Calculated properties

compound & case & functional & remark & harmonic wavenumber [cm^-1] \\
\hline
amorphous SiO2 with 4.1 OH per nm² & band of the Si-O stretch of O bonded to Hf and Si (mixed with the motion of the slab's own bonds; one mode per cell) at the reacting site after the step O-H* + HfCl4 → O-HfCl3* + HCl, 1.5 nm² cell & rev-vdW-DF2 & such values missed their lab check in r2SCAN+rVV10; one small patch, and a learned potential made the glass; the product may have lower forms & 1054 \\